HSE06 hybrid DFT gives a slab cut parallel to the (0001) plane of Nb4W3 (approx. thickness: 13 Å, orientation: {111} (parent cubic basis)) (remark: doubtful) an average DOS within approximately ±0.2 eV of the Fermi level of 0.611 states/eV per atom.
PET-OMAD-S (machine-learned potential) predicts that ordered Ba0.5Ca0.5Mg2Bi2 in Cmmm has a frequency of the highest optical mode at Γ in the computed cell of 271.5 cm⁻¹.